At the r2SCAN+rVV10 level, the band of the Si-O stretch of OH bonded to Si (the higher in wavenumber of 2 such; one mode per cell) at the reacting site after the step Mg-O-H* + Hf(NMe2)4 → Mg-O-Hf(NMe2)3* + HNMe2 (earlier: MgCp2 binds at O-H and loses Cp as CpH, then H2O replaces the grafted group's Cp with OH, releasing CpH) on α-cristobalite SiO2(101) with 4.9 single silanols per nm² (1.6 nm² cell) (remark: such values missed their lab check in r2SCAN+rVV10; the product may have lower forms) shows a harmonic vibrational frequency of 997 cm-1 and a harmonic wavenumber ν̃ of the deuterated analogue (D instead of H) of 991 cm-1.